DFT results

With vdW-DF2, we obtain for a (100)-oriented surface of In<sub>4</sub>GaP<sub>5</sub> (space group I-4m2) (thickness t = 6.1 Å) (remark: doubtful: it includes the strain energy of another functional's geometry) a surface energy σ of 0.65 J m⁻².
Calculations on the (11-20) surface of LaYAsSb (space group R3m) (10.8 Å film) with r2SCAN+SOC (remark: doubtful: it includes the strain energy of another functional's geometry) yield a surface energy σ of 1.17 J m⁻².
Calculations on a (100)-oriented surface of SrAuZn<sub>2</sub>Sn (space group I4mm) (thickness t = 6.7 Å) with PBEsol yield a surface energy σ of 0.89 J m⁻².
Calculations on a (110)-oriented surface of Y<sub>4</sub>CN (space group Imma) (thickness t = 5.0 Å) with r2SCAN+rVV10+SOC (remark: doubtful: it includes the strain energy of another functional's geometry) yield a surface energy σ of 1.08 J m⁻².
Calculations on a (110)-oriented surface of Li<sub>2</sub>O (space group P4<sub>2</sub>/mnm) (thickness t = 12.1 Å) with HSE06 yield a surface energy σ of 0.70 J m⁻².
With MS-PBEl, we obtain for a (010)-oriented surface of YB<sub>2</sub>C (space group Pbam) (thickness t = 3.4 Å) (remark: doubtful: it includes the strain energy of another functional's geometry) a surface energy σ of 2.37 J m⁻².
Calculations on the (10-10) surface of Cd6Se5Te (space group P31m) (6.5 Å film) with bond-order (force field) yield a surface energy σ of 0.72 J m⁻².
Calculations on a (110)-oriented surface of ZrPt<sub>5</sub>Zn<sub>4</sub> (space group P4/mmm) (thickness t = 8.2 Å) with r2SCAN+SOC (remark: doubtful: it includes the strain energy of another functional's geometry) yield a surface energy σ of 1.67 J m⁻².